Computed values

When O9TiV3 (space group Cc) is calculated with HSE06, the ion-clamped dielectric constant is 4.65, the RI is 2.16, the birefringence Δn is 0.072, the below-bandgap Fresnel reflectance is 0.134 and the α_el is 26.3 Å³ per formula unit.